First-principles data

- β-Si3N4(0001) with a mixed termination of 6.0 OH nm⁻² and 6.0 NH nm⁻², etch step (*N)2(*NH)Si(OH) + HF(g) + NH3(g) → (*N)2(*NH)SiF + H2O(g) + NH3(g) (HF replacing OH, with NH3 as the proton's relay), 1.50 nm² supercell: rev-vdW-DF2//r2SCAN+rVV10 (remark: r2SCAN+rVV10 missed its lab check on barriers; a higher saddle may lie on the way; a lower path may exist; the saddle covers only a later part of the step; the surface is metastable, as it has a lower form) E(TS) − E(separated reactants) -0.07 eV
- amorphous SiOₓ with x = 1.5 (modelled as Si44O66), reaction Si-Si + HCl → Si-Cl + H-Si of one molecule with one Si-Si bond, at one 2.31 Å bond picked as typical, with the attacked Si bonded to 1 O and 3 Si, and the leaving Si to 3 O and 1 Si at angles of 105°, 111° and 116° to the bond: rev-vdW-DF2 on r2SCAN+rVV10 geometries (remark: barely checked against measurements; the glass is a bond-switching model; other bonds change too; probably about 0.2 eV too low, to judge by coupled cluster on molecules) E(TS) − E(free molecule) − E(empty glass) 1.49 eV, barrier height from the molecule's lowest-energy configuration adjacent to the bond 1.74 eV
- glassy Zn2SiO4, reaction Zn-O + H2 → Zn-H + H-O of one molecule with one Zn-O bond, mean value for 3 representative bonds: PBE0-D3(BJ) on r2SCAN+rVV10 geometries (remark: barely checked against measurements; a learned potential made the glass; probably about 0.2 eV too low, to judge by coupled cluster on molecules; the search is unsure in glasses with a metal; reducing the cations instead may be far more favourable; at some sites a higher saddle may lie on the way) E(TS) − E(free molecule) − E(empty glass) 1.66 eV
- BPSG oxide with atomic ratios B/Si = 3/14 and P/Si = 2/14 (simulation cell Si28B6P4O75), reaction B-O + HBr → B-Br + H-O of one molecule with one B-O bond, local environment of one typical 1.36 Å bond: 3 O around the attacked B, 1 B and 1 Si around the departing O, with a 137° bond angle at the latter: r2SCAN on r2SCAN+rVV10 geometries (remark: barely checked against measurements; the glass is a bond-switching model; probably about 0.2 eV too low, to judge by coupled cluster on molecules; the attacked bond doesn't fully break) E(TS) − E(free molecule) − E(empty glass) 1.52 eV, barrier height from the molecule's lowest-energy configuration adjacent to the bond 1.04 eV
- porous carbon-doped oxide (SiCOH) with a methyl-to-silicon ratio of 2:3 (Si27C18O45H54 supercell), reaction Si-CH3 + H2S → Si-SH + CH4 of one molecule with one Si-CH3 bond, one site picked for a low-lying product, d(Si–C) = 1.84 Å, attacked Si bound to 3 O + 1 C, leaving C to 3 H + 1 Si, ∠Si–C–X = 109°, 111°, 113°: PBE0-D3(BJ) on r2SCAN+rVV10 geometries (remark: barely checked against measurements; the glass is a bond-switching model; probably about 0.2 eV too low, to judge by coupled cluster on molecules) E(TS) − E(free molecule) − E(empty glass) 2.62 eV, barrier height from the molecule's lowest-energy configuration adjacent to the bond 3.01 eV
- F-terminated Si(110) (one F per surface Si atom), etch step (*Si)(*SiF)2SiF + Cl(g) → (*Si)(*SiF)SiClF + *SiF• (Cl• breaking the Si-Si chain bond), 1.25 nm² supercell: rev-vdW-DF2//r2SCAN+rVV10 (remark: r2SCAN+rVV10 missed its lab check on barriers; a barrierless path may exist; a lower path may exist; any barrier to the etchant's arrival is left out; other bonds change too; semilocal DFT tends to lower or remove radicals' barriers; the saddle covers only a later part of the step; the saddle may be that of another motion; without the halogen atom's spin-orbit coupling) E(TS) − E(separated reactants) -0.26 eV
- amorphous GeSe, reaction Ge-Ge + H2 → Ge-H + H-Ge of one molecule with one Ge-Ge bond, at one 2.7 Å bond picked for a low transition state, with the attacked Ge bonded to 3 Se and 1 Ge, and the leaving Ge to 2 Se and 2 Ge at angles of 101°, 113° and 127° to the bond: PBE0-D3(BJ) on r2SCAN+rVV10 geometries (remark: barely checked against measurements; a learned potential made the glass; other bonds change too; probably about 0.2 eV too low, to judge by coupled cluster on molecules) E(TS) − E(free molecule) − E(empty glass) 0.55 eV, barrier height from the molecule's lowest-energy configuration adjacent to the bond 0.22 eV
- glassy GeS2, reaction S-S + HCl → S-Cl + H-S of one molecule with one S-S bond, at one 2.06 Å bond picked for a low transition state, with the attacked S bonded to 1 S and 1 Ge, and the leaving S to 2 S at an angle of 107° to the bond: r2SCAN on r2SCAN+rVV10 geometries (remark: barely checked against measurements; a learned potential made the glass; probably about 0.2 eV too low, to judge by coupled cluster on molecules; the highest of 3 saddles; a higher saddle may lie on the way) E(TS) − E(free molecule) − E(empty glass) 1.34 eV, barrier height from the molecule's lowest-energy configuration adjacent to the bond 1.24 eV
- glassy GeSe2, reaction Se-Se + H2S → Se-SH + H-Se of one molecule with one Se-Se bond, one bond, 2.34 Å, low-TS site, attacked Se: 1 Se, 1 Ge, leaving Se: 1 Se, 1 Ge, at 102° to the bond: r2SCAN on r2SCAN+rVV10 geometries (remark: barely checked against measurements; a learned potential made the glass; other bonds change too; probably about 0.2 eV too low, to judge by coupled cluster on molecules) E(TS) − E(free molecule) − E(empty glass) 1.63 eV, barrier height from the molecule's lowest-energy configuration adjacent to the bond 1.54 eV
- amorphous WO3, reaction W-O + H2S → W-SH + H-O of one molecule with one W-O bond, lowest found in a search over such bonds: rev-vdW-DF2 on r2SCAN+rVV10 geometries (remark: barely checked against measurements; a learned potential made the glass; its cells are open ones, with large voids; probably about 0.2 eV too low, to judge by coupled cluster on molecules; the search is unsure in glasses with a metal; the attacked bond doesn't fully break) E(TS) − E(free molecule) − E(empty glass) -0.21 eV
- SiOCN (amorphous, 11 at% H, model formula Si40O40N18C10H14), reaction Si-O + H2S → Si-SH + H-O of one molecule with one Si-O bond, single typical site: bond length 1.62 Å, Si under attack with 3 O and 1 N neighbors, departing O with 2 Si neighbors and a bond angle of 120°: PBE0-D3(BJ) on r2SCAN+rVV10 geometries (remark: barely checked against measurements; the glass is a bond-switching model; probably about 0.2 eV too low, to judge by coupled cluster on molecules; the attacked bond doesn't fully break) E(TS) − E(free molecule) − E(empty glass) 2.59 eV, barrier height from the molecule's lowest-energy configuration adjacent to the bond 3.07 eV
- glassy SnO2, reaction Sn-O + HBr → Sn-Br + H-O of one molecule with one Sn-O bond, single typical site: bond length 2.05 Å, Sn under attack with 6 O neighbors, departing O with 3 Sn neighbors and angles to the bond of 102° and 130°: rev-vdW-DF2 on r2SCAN+rVV10 geometries (remark: barely checked against measurements; a learned potential made the glass; other bonds change too; probably about 0.2 eV too low, to judge by coupled cluster on molecules; the search is unsure in glasses with a metal; includes a lasting rearrangement of the glass) E(TS) − E(free molecule) − E(empty glass) 5.23 eV